Computed values

At the r2SCAN meta-GGA level, orthorhombic AcSbTe (space group Pnma) (remark: the crystal is unstable) shows an energy to give off solid Te of 1.37 eV per atom.